Compound	System	Functional	Remark	Result
Si–Si bond-breaking reaction between HF2⁻ and Si(GeH3)2(OH)-SiH3, a cluster model for SiGe, in water	plus 3 explicit H2O, etchant conc. 1 M, proceeding associatively	PBE0-D3(BJ)/SMD//B3LYP-D4	this method missed its lab check; the vibrations don't confirm a saddle	relative Gibbs energy of the third transition state (hydrogen transfer, 25 °C, separated reactants = 0) 74.0 kJ/mol
trifluoroacetylacetone (enol) adsorbed on hydroxylated monoclinic HfO2(-111), with 2.3 terminal OH and 2.3 bridging OH per nm²	coverage 0.76 per nm², intact	r2SCAN+rVV10	at best metastable, as a reacted form is lower in r2SCAN+rVV10	q_ads (Bader, net) -0.22 e; adsorption-induced change in vacuum level, ΔE_vac -0.32 eV
bare Al(111)	surface Al atom (bonded to 6 Al, and to Cl of the adsorbate; 0.4 Å above the adsorbate-free surface's top heavy atom) beside adsorbed atomic Cl, coverage 0.91 per nm²	r2SCAN on r2SCAN+rVV10 geometries	-	ground-state Bader charge of Al 0.83 e; Bader charge on Al in the core-hole state, including the charge of the hole -0.37 e
freestanding (100)-oriented antipolar Pbca ZrO2 thin film with a thickness of 5 cation layers	pristine surface, indexed using lattice parameters 10.1, 5.3 and 5.1 Å	r2SCAN+rVV10	not checked against measurements; it may have no barrier to the lower form; only metastable	effective co-ordination number of cation layer 1, counting inwards from the face whose vacuum level is higher 5.4; effective co-ordination number of cation layer 2, counting inwards from the face whose vacuum level is higher 6.8; effective co-ordination number of cation layer 3, counting inwards from the face whose vacuum level is higher 6.2; effective co-ordination number of cation layer 4, counting inwards from the face whose vacuum level is higher 6.4; effective co-ordination number of cation layer 5, counting inwards from the face whose vacuum level is higher 4.9